{"formula": "Co4CuAg5Al4", "sg": "P-1", "xc": "r2SCAN", "density of states within about 0.4 eV of the Fermi level [states/eV per atom]": 0.622}
{"formula": "ordered Sn4As3Se0.5S0.5", "sg": "Immm", "xc": "LDA", "remark": "doubtful: it includes the strain energy of another functional's geometry", "energy of mixing from Sn4As3S and Sn4As3Se in the Cmmm structure [meV/atom]": 0.999}
{"formula": "Pb3Sn2S2Te3", "sg": "Cm", "case": "(010) surface, 8.7 Å film", "xc": "rev-vdW-DF2", "calculated band gap [eV]": 0.76}
{"formula": "Ta4NbTe4", "sg": "I4/m", "xc": "PBEsol", "volume [Å³/atom]": 21.1}
{"formula": "Co5Cu3Al2", "sg": "Pm", "xc": "vdW-DF", "remark": "doubtful: it includes the strain energy of another functional's geometry", "energy of mixing from Cu4Al and Co4Al in the R-3m structure [meV/atom]": 83.91}
{"formula": "ordered Ba0.5Sr0.5(10-10)", "sg": "P-3m1", "case": "7.4 Å film", "xc": "HSE06", "remark": "doubtful: it includes the strain energy of another functional's geometry", "surface energy [J/m2]": 0.31}
{"formula": "Ba2Pd6SiP", "sg": "R-3m", "case": "neutral Si-on-Pd antisite, 30-atom cell, from the pure elements", "xc": "r2SCAN+SOC", "remark": "doubtful: it includes the strain energy of another functional's geometry", "defect formation energy [eV]": 1.05}
{"formula": "ScPdIn2", "sg": "C2/m", "case": "Pb on the In site (12-fold site), 1 in 16", "xc": "r2SCAN", "substitution energy [eV]": 0.30}
{"formula": "Cu2ZnSiSe4", "sg": "Fmm2", "xc": "PET-OMAD-S+D3(BJ) (machine-learned potential)", "volume [Å³/atom]": 20.1}
{"formula": "Sr2AgAl(010)", "sg": "P21/m", "case": "7.0 Å film", "xc": "r2SCAN+SOC", "work function [eV]": 2.82}
{"formula": "ordered Hg0.75Zn0.25Se", "sg": "I-42m", "xc": "PET-OMat-S (machine-learned potential)", "energy of formation [eV/atom]": -0.31}
{"formula": "Ag4Al5", "sg": "I4/mmm", "xc": "PET-OMat-S (machine-learned potential)", "lowest optical phonon at the zone centre (negative if imaginary) [cm⁻¹]": 45.89}